DFT results

Compound	Symmetry	Functional	Lattice constant a [Å]	Lattice constant c [Å]	Density [g/cm³]	Mean distance to the nearest neighbour [Å]	Shortest distance between two atoms [Å]	experiment
ScAlO3 (scandium aluminum oxide)	R3c	DFT-PBE	5.110	13.36	3.957	1.929	1.893	ScAlO3 (perovskite, Pnma): density 4.28 g/cm³